{"formula": "BaNiS3", "sg": "P6_3/mmc", "xc": "r2SCAN", "lattice parameter a [angstrom]": 6.608, "lattice parameter c [angstrom]": 5.739, "volumetric mass density [g/cc]": 4.471, "mean NN distance [angstrom]": 2.486, "average nearest-neighbor distance around Ba (CN = 12) [angstrom]": 3.414}
{"formula": "ordered Zn0.5Cd0.5Se0.25Te0.75", "sg": "R3m", "case": "2 + 2 superlattice", "xc": "CAM-B3LYP", "remark": "doubtful: differences from other cells or methods may come from unequal k-meshes, smearings or other settings", "optical transition energy (median) [eV]": 8.367}